Simulation summary

Crystal & Space group & Functional & ΔE$_{f}$ [eV per atom] \\
\hline
Na$_{2}$Y$_{3}$Te$_{4}$O$_{12}$Cl$_{3}$ & C2/c, no. 15 & DFT-r2SCAN & -2.2 \\
SrBaNCl & R$\bar{3}$m, no. 166 & r2SCAN+rVV10 & -1.7 \\
LaCoAg & Pmma & DFT-r2SCAN & -0.1 \\
VNbSr$_{2}$O$_{6}$ & I4/m, no. 87 & r2SCAN+U & -3.2 \\
Fe$_{6}$Ta$_{5}$Ti & Immm, no. 71 & DFT-r2SCAN & -0.1 \\
Sc2AuAl3 & R-3m & DFT-r2SCAN & -0.7 \\
CaLaC4 & C2/m & DFT-r2SCAN & -0.2 \\
Bi$_{2}$LaCs$_{3}$O$_{6}$ & P$\bar{3}$m1, no. 164 & r2SCAN+rVV10 & -2.0 \\
CuSc$_{6}$Se$_{2}$ & P$\bar{6}$2m, no. 189 & DFT-r2SCAN & -0.8 \\
C$_{10}$H$_{16}$CuIN$_{4}$Se$_{2}$ & C2/c, no. 15 & r2SCAN+rVV10 & -0.1 \\
LuCo$_{2}$CmO$_{6}$ & Pmc2$_{1}$, no. 26 & r2SCAN+U & -2.5 \\
LaTeO$_{3}$Cl & Pnma, no. 62 & DFT-r2SCAN & -2.3 \\